DFT results

According to r2SCAN, Zn4ScGe2 (Pnma, #62) has a density of 6.27 g/cm³, a cohesive energy of 2.73 eV/atom and a states at Fermi level of 0.181 per eV per atom. At the r2SCAN level, BeCo2Ti (Fm-3m, #225) shows a density of 6.82 g/cm³, an energy above competing phases of -43 meV/atom, a cohesive energy of 4.83 eV/atom and a states at Fermi level of 0.08 per eV per atom.